{"compound": "hexagonal diamond Si", "space_group": "P63/mmc", "system": "+0.75% shear strain between [11-20] and [0001]", "expt.": "unstrained Si (diamond, Fd-3m): smallest direct gap 3.4 eV (approximate)", "method": "GFN1-xTB (tight binding)", "calculated minimum direct band gap [eV]": 0.863}
{"compound": "Sr3Mg2Ag2As4", "space_group": "P-3m1", "method": "r2SCAN0", "calculated minimum direct band gap [eV]": 1.695}
{"compound": "YInOSe₂", "space_group": "P4/nmm, No. 129", "method": "r2SCAN meta-GGA", "calculated minimum direct band gap [eV]": 1.169}
{"compound": "ScBiS₃", "space_group": "R3c, No. 161", "system": "+1% biaxial strain in the (0001) plane", "method": "vdW-DF2", "calculated minimum direct band gap [eV]": 1.667}
{"compound": "CdZn₃SSe₃", "space_group": "Cm, No. 8", "method": "TASK", "calculated minimum direct band gap [eV]": 2.609}
{"compound": "Pb₆S₅Se", "space_group": "C2/m, No. 12", "method": "DFT (PBEsol)", "calculated minimum direct band gap [eV]": 0.194}
{"compound": "NaAlW2O8", "space_group": "P-3m1", "method": "HSE06 hybrid DFT", "calculated minimum direct band gap [eV]": 6.299, "median ħω of optical transitions [eV]": 10.43}
{"compound": "lead diselenide (PbSe₂)", "space_group": "Pnma, No. 62", "method": "r2SCAN meta-GGA", "calculated minimum direct band gap [eV]": 0.159}
{"compound": "CdHfN₂", "space_group": "I4₁/amd, No. 141", "method": "AM05", "calculated minimum direct band gap [eV]": 1.594}
{"compound": "zinc aluminate spinel", "system": "+3.6% biaxial strain in the (111) plane", "method": "HSE06 hybrid DFT", "calculated minimum direct band gap [eV]": 5.158, "m_h* (harmonic average over directions) [mₑ]": 0.881, "energy difference ΔE with respect to the unstrained lattice [meV atom⁻¹]": 33.12, "mean biaxial stress (tension positive) [GPa]": 14.93}
{"compound": "AgSbF₄", "space_group": "P4/mmm, No. 123", "method": "DFT (PBEsol)", "calculated minimum direct band gap [eV]": 1.863}
{"compound": "Rb₂KAu₃Bi₂", "space_group": "R3̄m, No. 166", "method": "HSE06 hybrid DFT", "calculated minimum direct band gap [eV]": 1.640, "m_h* (harmonic average over directions) [mₑ]": 0.434}